Simulation summary

Compound  Case  Method  Remark  Result
polar orthorhombic (Pca21) Hf0.5Zr0.5O2 with Zn on 3.12% of the cation sites and compensating vacancies on 1.56% of the O sites  no applied stress, one quasirandom Zr16Hf15ZnO63 supercell, single-domain homogeneous reversal, Pbcm-mediated, O crossing from one side of the cation planes to the other  LDA  not checked against measurements  polarisation switching barrier 141.1 meV per formula unit; E_reversed − E_initial (dopants fixed in place) 0.6 meV per formula unit; P_s = ΔP/2 along the c axis 66.3 μC/cm2
Pca21-phase Hf0.5Zr0.5O2 with aluminum on 6.25% of its cation sites, 1.56% of its O sites vacant to compensate and a further 3.12% vacant without compensation  no applied stress, one quasirandom Hf15Zr15Al2O61 supercell, single-domain homogeneous reversal, Pbcm-mediated, O crossing from one side of the cation planes to the other  LDA  not checked against measurements  polarisation switching barrier 133.3 meV per formula unit; E_reversed − E_initial (dopants fixed in place) 37.2 meV per formula unit; P_s = ΔP/2 along the c axis 69.2 μC/cm2
La–Ge co-doped polar o-phase Hf0.5Zr0.5O2 (Pca2_1) with La on 6.25% and Ge on 3.12% of cation sites, compensated by vacancies on 1.56% of O sites  zero stress, one Zr15Hf14La2GeO63 SQS supercell, best unconstrained minimum-energy path found for switching 32 f.u.  LDA  not checked against measurements  polarisation switching barrier 15.7 meV per formula unit
polar orthorhombic (Pca21) ZrO2 with Sc on 6.25% of the cation sites and compensating vacancies on 1.56% of the O sites  (111) film at 0% biaxial strain, one quasi-random Zr30Sc2O63 cell, lowest unconstrained path found for polarization reversal in 32 formula units  PBEsol  not checked against measurements; its saddle is one of uniform reversal  polarisation switching barrier 28.1 meV per formula unit
polar Pca2₁ phase of ZrO2 with 6.25 cat.% Ti  (001) thin film, +1% epitaxial strain, one Zr30Ti2O64 SQS supercell, lowest unconstrained path found for ferroelectric switching of 32 f.u.  r²SCAN  not checked against measurements; the path passes a structure below both polar states  polarisation switching barrier 5.3 meV per formula unit
wurtzite AlN alloyed with Er at 41.7% of the cation sites  zero stress, one Al28Er20N48 SQS supercell, best unconstrained minimum-energy path found for switching 48 f.u.  r2SCAN+rVV10  not checked against measurements  polarisation switching barrier 43.4 meV per formula unit
HfO2:(Sc,F) in the polar Pca2₁ phase, 12.5% cation-site Sc and 6.25% anion-site F  no applied stress, one quasirandom Hf28Sc4O60F4 supercell, single-domain homogeneous reversal, Pbcm-mediated, O crossing from one side of the cation planes to the other  HSE06 on r2SCAN+rVV10 geometries  not checked against measurements  polarisation switching barrier 170.3 meV per formula unit
ZrO2:(Gd,Ta) in the polar Pca2₁ phase, on 6.25% and 6.25% of cation sites respectively  zero stress, one Zr28Gd2Ta2O64 SQS supercell, best unconstrained minimum-energy path found for switching 32 f.u.  LDA  not checked against measurements; its saddle is one of uniform reversal  polarisation switching barrier 26.5 meV per formula unit